First-principles data

Formula & Space group & System & Theory & Remark & Result \\
\hline
ordered PbS$_{0.5}$Se$_{0.25}$Te$_{0.25}$ & C2/m & - & revTPSS & - & volume 28.7 Å³ per atom \\
TaNbTe8 & P422 & (100) surface, 19.9 Å film & RPBE & - & work function 4.49 eV \\
Zn$_3$In$_2$Te$_6$ & P3m1 & Ge substituting for In (4-fold site), 1/6 substitution & PBEsol0 & - & calculated widest gap near the Fermi level 0.525 eV; calculated gap between filled and empty levels 0.000 eV \\
(010)-oriented Pd$_3$P surface & Pnma & 7.4 Å thick film & PBE & - & density of states within about 0.2 eV of the Fermi level 0.377 states/eV per atom \\
(110)-oriented c-BN surface & - & 6.4 Å thick film & PBE & - & ionization potential 6.54 eV \\
ZrPbPBr & Pmn21 & - & PET-OMat-S (machine-learned potential) & doubtful: it includes the strain energy of another functional's geometry & formation energy -0.71 eV per atom \\
ZrSnS$_4$ & P3m1 & In substituting for Sn, 1/4 substitution & PBE+D3(BJ) & doubtful: the moment doesn't fit the electron count, so bands are partly filled on this k-mesh & net spin moment of the cell 0.562 μB; largest spin moment on one atom 0.054 μB \\
NbMoS$_4$ & Cm & two-dimensional structure, 2 ML & rVV10 & - & work function 6.20 eV \\